BaGeReO₆ (space group No. 149)
functional: r2SCAN shifted to the HSE06 gap
refractive index at long wavelengths: 2.09
electronic permittivity: 4.38
refractive index at 589 nm: 2.37
birefringence at long wavelengths: 0.184
birefringence at 589 nm: 0.477
onset of direct absorption at 1 per μm: 2.17 eV

Ba2Bi2O2Se3 (space group C2/m)
functional: r2SCAN shifted to the HSE06 gap + SOC
refractive index at long wavelengths: 3.04
electronic permittivity: 9.26
refractive index at 589 nm: 3.86
birefringence at long wavelengths: 1.059
birefringence at 589 nm: 2.128
onset of direct absorption at 1 per μm: 1.46 eV

Na₆HF₅ (space group No. 12)
functional: r2SCAN shifted to the HSE06 gap
refractive index at long wavelengths: 1.38
electronic permittivity: 1.90
refractive index at 589 nm: 1.39
birefringence at long wavelengths: 0.000
birefringence at 589 nm: 0.000
Abbe number: 55

CaBi₂TiO₆ (space group No. 146)
functional: r2SCAN shifted to the HSE06 gap + SOC
refractive index at long wavelengths: 2.37
electronic permittivity: 5.63
refractive index at 589 nm: 2.50
birefringence at long wavelengths: 0.125
birefringence at 589 nm: 0.164
Abbe number: 14

Ba₂MnS₃F₂ (space group No. 62)
functional: r2SCAN shifted to the HSE06 gap
refractive index at long wavelengths: 2.46
electronic permittivity: 6.06
refractive index at 589 nm: 1.85
birefringence at long wavelengths: 0.277
birefringence at 589 nm: 1.787
onset of direct absorption at 1 per μm: 1.37 eV

LiPbAuSe₂ (space group No. 13)
functional: r2SCAN+rVV10 shifted to the HSE06 gap
refractive index at long wavelengths: 3.02
electronic permittivity: 9.14
refractive index at 589 nm: 3.49
birefringence at long wavelengths: 0.242
birefringence at 589 nm: 0.371
onset of direct absorption at 1 per μm: 2.12 eV

La(H₂PO₂)₃·H₂O (space group No. 2)
functional: r2SCAN+rVV10 shifted to the HSE06 gap
refractive index at long wavelengths: 1.63
electronic permittivity: 2.67
refractive index at 589 nm: 1.65
birefringence at long wavelengths: 0.031
birefringence at 589 nm: 0.032
Abbe number: 57

C₃₆H₃₈ (space group No. 2)
functional: r2SCAN+rVV10 shifted to the HSE06 gap
refractive index at long wavelengths: 1.83
electronic permittivity: 3.33
refractive index at 589 nm: 1.92
birefringence at long wavelengths: 0.505
birefringence at 589 nm: 0.691
onset of direct absorption at 1 per μm: 3.36 eV

Cs₂AgH₃ (space group No. 15)
functional: r2SCAN shifted to the HSE06 gap
refractive index at long wavelengths: 1.82
electronic permittivity: 3.32
refractive index at 589 nm: 1.90
birefringence at long wavelengths: 0.044
birefringence at 589 nm: 0.050
Abbe number: 13

Y₉Al₅S₂₁ (space group No. 146)
functional: r2SCAN shifted to the HSE06 gap
refractive index at long wavelengths: 2.46
electronic permittivity: 6.07
refractive index at 589 nm: 2.59
birefringence at long wavelengths: 0.011
birefringence at 589 nm: 0.012
Abbe number: 16

K₃YbV₂O₈ (space group No. 164)
functional: r2SCAN shifted to the HSE06 gap
refractive index at long wavelengths: 1.71
electronic permittivity: 2.93
refractive index at 589 nm: 1.73
birefringence at long wavelengths: 0.049
birefringence at 589 nm: 0.049
Abbe number: 53

Na₂Ni₃Se₄ (space group No. 69)
functional: r2SCAN shifted to the HSE06 gap
refractive index at long wavelengths: 2.94
electronic permittivity: 8.62
refractive index at 589 nm: 3.71
birefringence at long wavelengths: 0.089
birefringence at 589 nm: 0.226
onset of direct absorption at 1 per μm: 1.70 eV